DFT results

Compound & Space group & System & Method & Surface energy [J/m²] \\
\hline
orthorhombic Mg-Mn-Rh compound Mg3MnRh4 & Pmmm & (001) surface plane & r2SCAN & 1.70 \\